Simulation summary

1. Ni_Ru at the Σ3 (111)[1-10] STGB in CsCl-type RuAl, most stable site, one solute atom per 0.62 nm²: r2SCAN shortest Ni-Ru distance from the solute 2.36 angstrom, shortest Ni-Al distance from the solute 2.47 angstrom, QTAIM charge of the Ni solute -1.29 e, Voronoi volume of the Ni solute 12.9 Å^3